* RbBrF₂ in P6₃/mmc: MGGAC calculated smallest direct gap 4.122 eV
* Ba₄Cd₄SiGe₃ in I4mm: SevenNet-0 (machine-learned potential) heat of formation -0.45 eV atom⁻¹